First-principles data

Ga₂Ir₂MgSc [P3̄m1] by r2SCAN => unscreened plasma energy of free electrons 4.48 eV, least unscreened plasma energy over polarisations 3.39 eV, lowest plasmon 18.19 eV, plasmonic quality −ε1/ε2 at 633 nm 0.17, sunlight absorbed by an opaque piece 42 %, daylight through a 10 nm film 24 %